First-principles data

CsKS (space group P4/nmm)
functional: r2SCAN+D3(BJ)
E_form: -1.33 eV atom⁻¹

RhCu4Zn5 (space group P4/mmm)
functional: r2SCAN+SOC
remark: doubtful: it includes the strain energy of another functional's geometry
E_form: -0.18 eV atom⁻¹

cubic FeCoGaSi (space group F-43m)
functional: DFT-PBEsol
E_form: -0.42 eV atom⁻¹

AgZnPSO3 (space group P1)
functional: DFT-PBEsol
E_form: -1.36 eV atom⁻¹